At the r²SCAN level, Ag GB diffusion in bcc Mo (along the Σ3(112)[1-10] STGB) (remark: this method missed its lab check) shows a diffusion barrier of the Ag_MoV_Mo pair along [1-10] of 1.63 eV and a diffusion barrier of the Ag_MoV_Mo pair along [11-1] of 1.46 eV.